PBEsol gives Au₂BaGa₃ [P-3m1, #164] (remark: doubtful: the cell and its end members may not have kept one structure) an energy of mixing from BaGa5 and BaAu5 in the P6/mmm structure of -154.9 meV/atom.